DFT results

HI* on Al-terminated θ-CuAl₂(001) by detailed balance with unit sticking on optB88-vdW//rev-vdW-DF2 (remark: the same calculation in rev-vdW-DF2 missed its lab check on binding energies; some starts fell apart, so it may be short-lived) => log10(kd/s⁻¹) for desorption at 200 °C 11.1, log10(kd/s⁻¹) for desorption at 300 °C 11.7, log10(kd/s⁻¹) for desorption at 400 °C 12.0
CH₃NH₂ on Si-terminated tetragonal WSi₂(112) by detailed balance with unit sticking on RPBE//rev-vdW-DF2 (remark: the same calculation in rev-vdW-DF2 missed its lab check on binding energies) => log10(kd/s⁻¹) for desorption at 200 °C 9.7, log10(kd/s⁻¹) for desorption at 300 °C 10.9, log10(kd/s⁻¹) for desorption at 400 °C 11.7
Si2H6 adsorbed on Si-terminated NbSi2(10-12) by detailed balance with unit sticking on optB88-vdW//rev-vdW-DF2 (remark: the same calculation in rev-vdW-DF2 missed its lab check on binding energies; some starts fell apart, so it may be short-lived) => log10(kd/s⁻¹) for desorption at 200 °C 8.0, log10(kd/s⁻¹) for desorption at 300 °C 9.5, log10(kd/s⁻¹) for desorption at 400 °C 10.5
adsorbed SiO on Rh(211) by detailed balance with unit sticking on RPBE//rev-vdW-DF2 (remark: the same calculation in rev-vdW-DF2 missed its lab check on binding energies) => log10(kd/s⁻¹) for desorption at 200 °C -17.6, log10(kd/s⁻¹) for desorption at 300 °C -11.6, log10(kd/s⁻¹) for desorption at 400 °C -7.5
adsorbed Al(CH₃)Cl₂ on Mo(321) by detailed balance with unit sticking on optB88-vdW//rev-vdW-DF2 (remark: the same calculation in rev-vdW-DF2 missed its lab check on binding energies; some starts fell apart, so it may be short-lived) => log10(kd/s⁻¹) for desorption at 200 °C -13.9, log10(kd/s⁻¹) for desorption at 300 °C -8.4, log10(kd/s⁻¹) for desorption at 400 °C -4.6
CH₃* on ScSi(010) (Sc/Si termination, cell with c < a < b) by detailed balance with unit sticking on RPBE//rev-vdW-DF2 (remark: the same calculation in rev-vdW-DF2 missed its lab check on binding energies; the program warned about an electronic state) => log10(kd/s⁻¹) for desorption at 200 °C -3.5, log10(kd/s⁻¹) for desorption at 300 °C -0.2, log10(kd/s⁻¹) for desorption at 400 °C 2.1
SiCl₃OC(CH₃)(CHC(CH₃)(O)) adsorbed on Si-terminated NiSi₂(111) by detailed balance with unit sticking on r²SCAN+rVV10//rev-vdW-DF2 (remark: the same calculation in rev-vdW-DF2 missed its lab check on binding energies; a lower, chelated state may have been missed) => log10(kd/s⁻¹) for desorption at 200 °C 0.0, log10(kd/s⁻¹) for desorption at 300 °C 3.3, log10(kd/s⁻¹) for desorption at 400 °C 5.7
Ti(N(CH3)2)4 adsorbed on Si-terminated C54-TiSi2(111) by detailed balance with unit sticking on optB88-vdW//rev-vdW-DF2 (remark: the same calculation in rev-vdW-DF2 missed its lab check on binding energies) => log10(kd/s⁻¹) for desorption at 200 °C 2.8, log10(kd/s⁻¹) for desorption at 300 °C 6.2, log10(kd/s⁻¹) for desorption at 400 °C 8.6